{"compound": "MoN4Nb3", "space_group": "P-6m2, No. 187", "method": "LDA", "formation energy per atom [eV per atom]": -1.31}
{"compound": "TiVAs", "space_group": "P4/nmm", "method": "r2SCAN", "formation energy per atom [eV per atom]": -0.86}
{"compound": "N6ScY5", "space_group": "C2/m, No. 12", "method": "r2SCAN", "formation energy per atom [eV per atom]": -1.98}
{"compound": "SnC4Si7", "space_group": "Cm", "method": "PET-OMat-S (machine-learned potential)", "formation energy per atom [eV per atom]": 0.35}
{"compound": "OP2Ti6", "space_group": "C2/m, No. 12", "method": "WC", "formation energy per atom [eV per atom]": -1.44}
{"compound": "Ga2Al2AsSb3", "space_group": "Cm", "method": "PET-MAD-S 1.6 (machine-learned potential)", "formation energy per atom [eV per atom]": -0.31}
{"compound": "Mn4Al3GaGe4", "space_group": "I4mm", "method": "SOGGA", "formation energy per atom [eV per atom]": -0.24}
{"compound": "BiIn3Se", "space_group": "P2_1/m, No. 11", "method": "PBEsol+D3(BJ)", "remark": "doubtful: it includes the strain energy of another functional's geometry", "formation energy per atom [eV per atom]": -0.12}
{"compound": "AgPS", "space_group": "Pnma", "method": "LDA", "remark": "doubtful: it includes the strain energy of another functional's geometry", "formation energy per atom [eV per atom]": -0.13}
{"compound": "Mg4MoW3N8", "space_group": "Imm2", "method": "OFR2", "remark": "doubtful: it includes the strain energy of another functional's geometry", "formation energy per atom [eV per atom]": -1.12}
{"compound": "S5Sn6Te4", "space_group": "P1, No. 1", "method": "r2SCAN+rVV10", "formation energy per atom [eV per atom]": -0.35}
{"compound": "ordered Hf0.5Zr0.5VSe4", "space_group": "C2/m, No. 12", "method": "r2SCAN+D3(BJ)", "formation energy per atom [eV per atom]": -1.15}